Computed values

compound	symmetry	case	functional	remark	result
Ag₃NbSeTe₃	No. 160	-	DFT-PBEsol	without LO-TO splitting	highest optical phonon frequency at Γ 311 cm-1
rock-salt lanthanum monoxide	No. 225	-1.5% biaxial strain in the (001) plane	HISS+SOC	-	density of electronic states g(E) within roughly 0.2 eV on either side of the Fermi level 0.385 states/eV per atom; mean magnitude of the group velocity on the Fermi surface 9.332 10⁵ m/s
ScGaAlN₃	No. 44	-	DFT-PBEsol	-	volume per atom 9.7 A^3/atom
SnCSi₆	No. 25	-	hybrid DFT (HSE06)	-	hardness (Vickers, empirical estimate) 9.930 GPa; polycrystalline P-wave velocity 7.404 km/s; speed of sound (shear waves, polycrystal) 4.416 km/s; elastic-constant Debye temperature TD 551.0 K